First-principles data

| crystal | symmetry | system | method | result | experimental value |
|---|---|---|---|---|---|
| rhombohedral Li3Y2Zr5N9 | R3m | - | DFT (PBEsol) | density ρ 5.80 g/cm^3; formation energy ΔEcp relative to the most competing phases 51 meV atom⁻¹; electronic density of states at the Fermi level N(EF) 0.14 per eV per atom | - |
| tetragonal Nb2SiTe2 | I4/mmm | - | vdW-DF-cx | density ρ 7.58 g/cm^3; formation energy ΔEcp relative to the most competing phases 302 meV atom⁻¹; electronic density of states at the Fermi level N(EF) 0.67 per eV per atom | - |
| tetragonal Tb2MnO4(PO4) | I-4m2 | - | r²SCAN+rVV10 | density ρ 5.87 g/cm^3; formation energy ΔEcp relative to the most competing phases 45 meV atom⁻¹ | - |
| trigonal TlCuCdSiS4 | P31 | - | DFT (r2SCAN) | density ρ 5.00 g/cm^3; formation energy ΔEcp relative to the most competing phases 34 meV atom⁻¹; energy of cohesion 3.59 eV atom⁻¹ | - |
| triclinic Cu2Pd3O8 | P-1 | - | r²SCAN+U | density ρ 6.00 g/cm^3; formation energy ΔEcp relative to the most competing phases 21 meV atom⁻¹ | - |
| trigonal InGeSe3 | P-31m | - | rev-vdW-DF2 | density ρ 5.45 g/cm^3; formation energy ΔEcp relative to the most competing phases -30 meV atom⁻¹ | - |
| covellite cupric sulfide | P63/mmc | - | DFT (r2SCAN) | density ρ 4.73 g/cm^3; formation energy ΔEcp relative to the most competing phases 8 meV atom⁻¹; energy of cohesion 3.71 eV atom⁻¹; electronic density of states at the Fermi level N(EF) 0.28 per eV per atom | density 4.671 g/cm³ (covellite, synthetic material, specific gravity), cohesive energy 670.2 kJ/mol (298 K) |
| rhombohedral Bi2GeTe4 | R-3m | - | r²SCAN+rVV10 | density ρ 7.31 g/cm^3; formation energy ΔEcp relative to the most competing phases 22 meV atom⁻¹; energy of cohesion 2.93 eV atom⁻¹ | density 7.54 g/cm³ (hexagonal, experimental density) |
| tetragonal Be2SiC2 | P-4m2 | - | r²SCAN+rVV10 | density ρ 2.88 g/cm^3; formation energy ΔEcp relative to the most competing phases 241 meV atom⁻¹; energy of cohesion 5.67 eV atom⁻¹ | - |
| triclinic Hf3V4O16 | P-1 | non-spin-polarized | r²SCAN+U | density ρ 6.52 g/cm^3 | - |
| monoclinic CaV4O11 | C2/m | - | DFT (r2SCAN) | density ρ 3.08 g/cm^3; formation energy ΔEcp relative to the most competing phases 17 meV atom⁻¹; energy of cohesion 5.90 eV atom⁻¹ | - |
| hexagonal HgGa2Se2 | P-6m2 | - | r²SCAN+rVV10 | density ρ 6.28 g/cm^3; energy of cohesion 2.93 eV atom⁻¹ | - |
| orthorhombic NaCuSi | Pnma | - | DFT (r2SCAN) | density ρ 3.93 g/cm^3; formation energy ΔEcp relative to the most competing phases 81 meV atom⁻¹; energy of cohesion 3.22 eV atom⁻¹; electronic density of states at the Fermi level N(EF) 0.13 per eV per atom | - |
| CdSb2I2 | R-3m | - | r²SCAN+D4 | density ρ 5.50 g/cm^3; formation energy ΔEcp relative to the most competing phases 41 meV atom⁻¹ | - |
| cubic diberyllium carbide | Fm-3m | - | r²SCAN+rVV10 | density ρ 2.48 g/cm^3; formation energy ΔEcp relative to the most competing phases -297 meV atom⁻¹; energy of cohesion 5.46 eV atom⁻¹ | density 2.4 g/cm³, cohesive energy 5.12 eV per atom (cubic, atomization energy from thermochemical data at 298 K) |
| tetragonal beryllium diphosphide | I41/a | - | DFT (r2SCAN) | density ρ 2.49 g/cm^3; formation energy ΔEcp relative to the most competing phases -215 meV atom⁻¹; energy of cohesion 3.92 eV atom⁻¹ | BeP2 (phase not stated): density 2.49 g/cm³ |